DFT results

| formula | symmetry | case | method | remark | result |
|---|---|---|---|---|---|
| amorphous WO₃ surface bearing 4.1 OH groups per square nanometer, a model of the native oxide on W metal | - | reaction Mo(C6H6)2 → C12H11Mo* + H* (by C-H scission), 1.46 nm² cell | HSE06-D3(BJ)//r²SCAN+rVV10 | r2SCAN+rVV10 missed its lab check on barriers; a higher saddle may lie on the way; a lower path may exist; an electron probably moves on adsorption; its electronic state is in doubt; may be too low, as electrons probably enter the slab's coarsely sampled conduction band; one patch of a glass that a learned potential made; the adsorbed molecule is an ion; the path was followed in a higher electronic state | energy barrier with respect to the adsorbed state 1.74 eV |
| non-crystalline SiO₂ with 4.1 surface OH groups per square nanometer | - | reaction [CHO2]* + MoO2Cl2 → Cl* + [CHO2]MoO2Cl at a full inhibitor layer of HCOOH (bound by HCOOH + OH* → CHO2* + H2O; 4.1 per nm²), less one molecule per cell,, 1.45 nm² cell, gas at 10 Pa | transition-state theory on r²SCAN+rVV10 | not checked against measurements; one patch of a glass that a learned potential made; the slab has a lower form; with estimated vibrations | log10 of net reaction events per site per second at 250 °C, disregarding competing reactions -6.9; log10 of net reaction events per site per second at 400 °C, disregarding competing reactions -5.6; log10 of net reaction events per site per second at 550 °C, disregarding competing reactions -4.7 |
| gas-phase dissociation Ti(CH2SiMe3)Cl3⁻ → TiCl3⁻ + CH2SiMe3 | - | - | ωB97M-V//ωB97X-D3(BJ) | not checked against measurements | ΔE_diss(0 K) 2.61 eV |
| isolated neutral Sc–Pt atom pair | - | lowest electronic state found, classical scattering by the repulsive part of the potential, by centre-of-mass energy | scalar-relativistic LDA | not checked against measurements | transport cross section at 100 eV 4.06 Å²; transport cross section at 300 eV 2.67 Å²; transport cross section at 1000 eV 1.53 Å²; transport cross section at 3000 eV 0.816 Å² |
| isolated neutral Li–Cd atom pair | - | lowest electronic state found, relative to the separate atoms | scalar-relativistic ωB97M-V | not checked against measurements | interatomic potential energy U(r) at r = 0.8 Å 76.60 eV; interatomic potential energy U(r) at r = 0.9 Å 49.14 eV; interatomic potential energy U(r) at r = 1 Å 32.09 eV; interatomic potential energy U(r) at r = 1.1 Å 21.51 eV; interatomic potential energy U(r) at r = 1.2 Å 14.83 eV; interatomic potential energy U(r) at r = 1.3 Å 10.47 eV |
| clean Ir(111) | - | ordered monolayer of the thiol C4H10S (R-SH → RS* + ½ H2, R = butyl), 3.93 molecules per nm², 1 per cell | rev-vdW-DF2 | this kind of calculation missed its lab check; such changes were mostly too negative | ΔWF upon coating -1.99 eV |
| hfac adsorbed on Al-terminated θ-CuAl2(001) | - | hfac: hexafluoroacetylacetonate | rev-vdW-DF2 | the surface itself rearranges | smallest bond length between O of the adsorbate and Al of the surface 1.82 angstrom; smallest bond length between C of the adsorbate and Al of the surface 2.05 angstrom; length of the longest O-C bond within the adsorbed species 1.51 angstrom; largest C-C bond length inside the adsorbate 1.53 angstrom; length of the longest C-F bond within the adsorbed species 1.38 angstrom |
| Al in place of Hf at the 180° domain wall on (010) in polar orthorhombic (Pca21) HfO2 | - | with the tetragonal pattern kept and the polar layers in register, charge -1, defect at (0, 0, 0) of the non-polar parent's cell, one defect per 53 Å² of wall | LDA on r²SCAN+rVV10 geometries | not checked against measurements; the wall slides freely from some places; uncorrected for its images' field, which can attract the wall | Eb to the domain wall (positive if attractive) 0.297 eV |
| gaseous TeHI | - | name: hydridoiodotellurium | ωB97M-V//ωB97X-D3(BJ) | not checked against measurements; probably a little low, as the bonds to iodine come out too short | VEA 0.88 eV; negative-ion vertical detachment energy 2.63 eV |
| isolated neutral Ba–Os atom pair | - | lowest electronic state found, spin-unrestricted | scalar-relativistic LDA | unlike r2SCAN's | net number of unpaired spins at a separation of 0.8 Å 2 |
| NH₂NH(ads) → NHNH(ads) + H(ads) on Rh(111) at a F precoverage of 11.9 nm⁻² | - | 1.01 nm² cell | rev-vdW-DF2 | this method missed its lab check on clean surfaces' barriers; the barrier may be too high, as the path starts above the reactants' lowest state | barrier height from the adsorbed reactant to the transition state 2.83 eV; reverse activation barrier from the separately adsorbed products 1.54 eV; coverage-induced shift of the transition-state energy from its clean-surface value, both relative to the gas phase 0.99 eV |
| Ta at the coincidence interface between Ru(0001) and β-Si₃N₄(0001) | - | most stable site, one solute atom per 1.58 nm², matched at 25:3 surface cells, rotated by 30°, Si3N4 strained by 2.6% and 2.6% | DFT (r2SCAN) | an idealized interface, with no sites tried inside the Si3N4 | nearest N neighbor distance of the Ta solute 2.04 angstrom; nearest Ru neighbor distance of the Ta solute 2.67 angstrom; Bader charge of the tantalum solute 1.59 e; Hirshfeld magnetic moment of the tantalum solute 0.00 μ_B; V_Voronoi of the Ta solute 15.0 Å^3 |
| bare TiN(100) | - | C atom (in C8H10O2Ru; bonded to 3 C and Ru; one of 2 alike) of the adsorbed product of the step Ru(dmbd)(CO)3 → Ru(dmbd)(CO)2* + CO* (dmbd = 2,3-dimethylbutadiene), coverage 0.86 per nm² | r²SCAN ΔSCF on r²SCAN+rVV10 geometries | its lab check passed, but had no case like this; the product may have lower forms; a charge-transfer final state, so the main line may lie higher | carbon 1s electron binding energy below the Fermi level after calibration against a single experimental peak 285.07 eV |
| TaC | Fm3̄m | bound H–vacancy pair, with the vacancy on the Ta site, | r²SCAN+rVV10 on rescaled r²SCAN geometries | not checked against measurements | log₁₀(N_vac/N_host) for a trapped H fraction of 0.5 at T = 100 °C -25.8; log₁₀(N_vac/N_host) for a trapped H fraction of 0.5 at T = 400 °C -14.6; log₁₀(N_vac/N_host) for a trapped H fraction of 0.5 at T = 800 °C -9.4 |
| clean Ru(0001) | - | surface Ru atom (bonded to H and 9 Ru; level with the adsorbate-free surface's top heavy atom; one of 2 alike) beside the adsorbed product of the step Cu(acac)2 → Cu(acac)* + acac*, coverage 0.99 per nm² | RPBE ΔSCF on r²SCAN+rVV10 geometries | its lab check passed, but had no case like this; the product may have lower forms | ruthenium 3d5/2 electron binding energy below the Fermi level after calibration against a single experimental peak 279.66 eV; Ru 3d5/2 binding energy shift relative to the substrate peak -0.34 eV |
| amorphous mixed oxide of indium, gallium and zinc in the atomic proportions 3:1:1 | - | Ga atom (neighbours O at 1.84, 1.86, 1.91, 1.99 and 2.13 Å; nearest metal Ga at 2.95 Å), defect-free, quenched sample 1 | HSE06 ΔSCF on r²SCAN geometries | not checked against measurements; a learned potential made the glass | Ga 2p core-level binding energy shift relative to the Ga average in the defect-free film -0.19 eV |
| NiSi | Pnma | 0.2 at.% excess Ni | r²SCAN + transition-state theory with r²SCAN vibrations | this method missed its lab check on diffusion in compounds; a lower path may exist | -d ln D/d(1/kBT) at 300 °C, D being the net-transport (not tracer) diffusivity of Ni along b 1.24 eV; log10 D_Ni (cm²/s) at 100 °C, ∥ b, net transport, not tracer -23.3; log10 D_Ni (cm²/s) at 300 °C, ∥ b, net transport, not tracer -17.4; log10 D_Ni (cm²/s) at 400 °C, ∥ b, net transport, not tracer -15.8; pre-exponential factor of the net-transport (non-tracer) diffusion coefficient of Ni along the b axis 3e-07 cm²/s; ΔV* for Ni diffusion ∥ b (net transport, not tracer) 0.76 atomic volumes |
| clean Cu(111) | - | reaction Hf(NMe2)4 → C8H23HfN4* + H* (by C-H scission; Hf(NMe2)4 = tetrakis(dimethylamido)hafnium) at a full inhibitor layer of methanethiol (bound by MeSH → CH3S* + ½ H2; 6.1 per nm²), less one molecule per cell,, 1.48 nm² cell | r²SCAN+rVV10 | the inhibitors move aside, over an unknown barrier | q_Bader of the reacting C atom at the transition state 0.55 e; q_Bader of the reacting H atom at the transition state -0.25 e |
| amorphous Si3N4 with 4.3 NH2 and 4.3 NH per nm² | - | reaction [C2H3O2]* + MoO2Cl2 → Cl* + [C2H3O2]MoO2Cl at a full inhibitor layer of acetic acid (bound by AcOH + NH2* → C2H3O2* + NH3; 4.3 per nm²), 1.16 nm² cell | optB88-vdW//r²SCAN+rVV10 | not checked against measurements; its edge-sharing tetrahedra may be unusually reactive; one patch of a glass that a learned potential made; the slab has a lower form | reaction energy including product desorption, relative to the separated reactants 0.47 eV |
| a 5-layer stack of WS2 in AbA BaB AcA CaC AcA stacking | - | sites lettered from the bottom, anions in capitals | DFT (LDA) | not checked against measurements; the LDA lacks long-range dispersion | interlayer binding energy Eb per interface 12.53 meV/Å^2 |
| hydrogenated amorphous SiC with 42 atomic percent hydrogen (simulated as Si₄₀C₄₄H₆₀) | - | reaction Si-Si + H2 → Si-H + H-Si of one molecule with one Si-Si bond, at one 2.49 Å bond picked for a low product, with the attacked Si bonded to 3 C and 1 Si, and the leaving Si to 1 H, 2 C and 1 Si at angles of 96°, 107° and 119° to the bond, in the product | r²SCAN+rVV10 | the glass is a bond-switching model | distance d between the Si at the site of attack and the leaving Si 3.85 angstrom; Si–H distance (attacked atom to the molecule's attacking atom) 1.47 angstrom; distance d(H–H) between the molecule's attacking atom and the atom being transferred 2.13 angstrom; distance of the transferred hydrogen atom from the leaving silicon atom 1.49 angstrom |
| bare monoclinic HfO2(-111) | - | ordered monolayer of the thiol C10H5F17S (R-SH → RS* + H*, R = 1H,1H,2H,2H-perfluorodecyl, H* on a surface anion) | BEEF-vdW on rev-vdW-DF2 geometries | this kind of calculation missed its lab check; at one density or more, protons moved, so the layer isn't quite the equation's product | grafting density σ with the lower energy per molecule (tested at 2.29 and 3.44) 2.29 molecules/nm² |
| 180° domain wall parallel to (112̄0) in Al₀.₉₁₇Mg₀.₀₄₂Hf₀.₀₄₂N (wurtzite, P6_3mc) | - | the armchair inversion boundary, one random arrangement of 240 sites | r²SCAN on r²SCAN+rVV10 geometries | not checked against measurements | EDW 260 mJ/m²; average Peierls-type barrier for one-step motion of a flat domain wall 290 mJ/m² |
| Hf interstitial near the m-HfO₂(001)/a-SiO₂ interface | - | 1.1 Å into the amorphous SiO2 from interface 2, bonded to 5 O at charge +4, bonded to 6 O at charge -2 | hybrid DFT (HSE06) | one site in one model; a metastable level; includes a wider rearrangement of the stack; the defect moves or rebonds away from this site; this method missed its lab check | Fermi level above the monoclinic HfO₂ VBM at which charge states -1 and -2 have equal formation energy 5.48 eV; (-1/-2) trap depth below the conduction band of monoclinic HfO₂ (EC − ET) 0.20 eV; thermodynamic charge-state transition energy (-1/-2) measured from the valence band top of amorphous SiO₂ 6.09 eV; (-1/-2) charge transition level below the CBM of amorphous SiO₂ 1.38 eV |
| AlAs | - | interstitial titanium atom | r²SCAN with HSE06 band edges | a lower state may be missing; a further charge may be stable | most positive thermodynamically stable charge state 2 e; q_min (lowest stable charge state) 0.00 e |
| single Cu atom adsorbed on a pseudomorphic Pd bilayer on Mo(110) | - | - | transition-state theory on PBEsol with r²SCAN+rVV10's prefactor | not checked against measurements; the adatom is partly embedded, or the surface buckles under it; probably depends on the cell's size; the added element's arrangement is assumed; the prefactor is assumed, and may be tenfold off | exchange frequency per pathway with a surface atom at 25 °C 0.00058 s⁻¹; exchange frequency per pathway with a surface atom at 100 °C 0.87 s⁻¹; exchange frequency per pathway with a surface atom at 250 °C 3600 s⁻¹; exchange frequency per pathway with a surface atom at 400 °C 370000 s⁻¹ |
| a regular Al-O bond near the interface of Al2O3 on Ge(001) | - | 0.9 Å into the amorphous Al2O3 from interface 1, the upper (001) face of Ge against Al2O3, total charge 0, reaction: Al-O + H2 → Al-H + H-O | HISS | one path at one site in one model; not checked against measurements | EIS − E(site⁰) − E(H₂, gas) 0.10 eV; energy of the transition state with respect to the neutral site plus free H₂ 2.33 eV; energy of the final state with respect to the neutral site plus free H₂ 2.24 eV |
| perovskite SrTiO3 with 1 Hf for Ti in 4 formula units | - | stress-free, space group P1, pseudocubic axes a ≤ b ≤ c | r²SCAN+rVV10 | not checked against measurements; its symmetry isn't settled; from finite fields, so perhaps 2-3% low | optical dielectric constant along the a axis 5.06; relative permittivity at optical frequencies for E ∥ b 5.06; c-axis electronic dielectric constant 4.94 |
| rutile SnO₂ | - | aluminum-for-tin substitution, charge 0, spin 1/2, about C2v symmetry, nucleus: Sn with 6 O at 2.06 to 2.09 Å, 4.14 Å from the atom with the most spin, mean of 4 alike | r²SCAN on HSE06 geometries | the isotropic part lacks core polarization | Fermi contact term of the ¹¹⁹Sn hyperfine interaction 24.9 MHz; A_dip(¹¹⁹Sn) (A∥ = A_iso + 2A_dip) -0.47 MHz |
| Ga₂O₃ in the amorphous phase | - | O atom (bonded to 3 Ga; 2.92 Å from the defect) at an O vacancy (charge 0; the missing O was bonded to 3 Ga; nearest metals Ga at 1.2 Å, Ga at 1.9 Å, Ga at 2.5 Å, Ga at 3.3 Å and Ga at 3.4 Å) | DFT (r2SCAN) | not checked against measurements; a learned potential made the glass; includes a lasting rearrangement of the glass; with the core hole its sign may differ | initial-state ΔBE(O 1s) vs. the O mean in the defect-free film 0.05 eV; O 1s binding energy shift without final-state effects, relative to the same atom in the absence of the defect -0.03 eV |
| aqueous cleavage of the Si-N bond of SiF3-NHSiH3 (a cluster model of silicon nitride) by NH2OH (by its O) | - | 3 further explicit waters, etchant at 1 mol/L, associative path | DLPNO-CCSD(T)/CBS//B3LYP-D4 plus ωB97M-V/SMD solvation | this method missed its lab check; the change with temperature is unreliable; another path, with a much lower barrier, may be taken instead; ωB97M-V's Si-N barriers are far below those from measured etch rates | log10 of the Eyring rate constant per bond (s⁻¹) at 80 °C and 1 M etchant 5.4 |
| a parallel bilayer of HfSe2 sliding from AbC AbC to AbC BcA stacking | - | sites lettered from the bottom, anions in capitals | optB86b-vdW | not checked against measurements | lattice constant (fixed at the monolayer value) 3.728 angstrom |